With GGA-PBEsol, we obtain for wurtzite BeO alloyed with Zn at 8.33% of the cation sites (stress-free, one quasi-random Be44Zn4O48 cell) (remark: not checked against measurements) an electromechanical coupling factor kt² of 0.7 %.
With HSE, we obtain for wurtzite ZnO doped with Ti (4.17% of cation sites), charge-compensated by cation vacancies (4.17% of cation sites) (stress-free, one quasi-random Zn44Ti2O48 cell) (remark: not checked against measurements) an electromechanical coupling factor kt² of 7.8 %.
Calculations on wurtzite Al$_{0.75}$Sc$_{0.25}$N doped with Hf (6.25% of cation sites), charge-compensated by cation vacancies (2.08% of cation sites) (stress-free, one quasi-random Al32Sc12Hf3N48 cell) with r²SCAN+rVV10 (remark: this method missed its lab check) yield an electromechanical coupling factor kt² of 20.3 %.
Calculations on wurtzite-structure GaN containing 4.17 at.% calcium and 4.17 at.% hafnium relative to total cations (stress-free, one quasi-random Ga44Ca2Hf2N48 cell) with r²SCAN (remark: not checked against measurements) yield an electromechanical coupling factor kt² of 2.5 %.
With GGA-PBEsol, we obtain for Sc-substituted wurtzite AlN (50% of all cation sites) with neighboring c-plane cation layers filled one by one (stress-free, Al24Sc24N48 cell) (remark: the same calculation in r2SCAN+rVV10 missed its lab check) an electromechanical coupling factor kt² of 14.1 %.
Calculations on wurtzite-structure AlN containing 16.7 at.% gallium and 16.7 at.% gadolinium relative to total cations (stress-free, one quasi-random Al32Ga8Gd8N48 cell) with r²SCAN (remark: the same calculation in r2SCAN+rVV10 missed its lab check) yield an electromechanical coupling factor kt² of 6.3 %.
With LDA, we obtain for wurtzite-structure AlN containing 25 at.% magnesium and 12.5 at.% tantalum relative to total cations (stress-free, one quasi-random Al30Mg12Ta6N48 cell) (remark: the same calculation in r2SCAN+rVV10 missed its lab check) an electromechanical coupling factor kt² of 18.9 %.
With GGA-PBEsol, we obtain for wurtzite AlN with Mg on 25% of the cation sites and Hf on 25% of the cation sites (stress-free, one quasi-random Al24Mg12Hf12N48 cell) (remark: the same calculation in r2SCAN+rVV10 missed its lab check) an electromechanical coupling factor kt² of 39.3 %.